Computed values

Formula  Space group  Method  ε1 at 633 nm  Imaginary part of the dielectric constant at a wavelength of 633 nm
orthorhombic TiFeNiPt intermetallic  Pmmm, orthorhombic  r2SCAN  5.0  52